Simulation summary

compound & system & functional & Sn-O Wiberg bond order (bond to the leaving group) & intrinsic atomic orbital charge on the central Sn [e] & intrinsic atomic orbital charge on the leaving O [e] \\
\hline
first intermediate in the cleavage of the Sn–O bond of the SnO$_{2}$ cluster model Sn(OH)$_{3}$-OSn(OH)$_{3}$ by H$_{3}$PO$_{4}$ in aqueous solution & 2 further explicit waters, etchant at 1 mol/L, a path on which the metal first binds the new group; at this point: with the bond whole and a new group other than water on the metal & ωB97M-V/SMD//B3LYP-D4 & 0.39 & 2.00 & -0.84 \\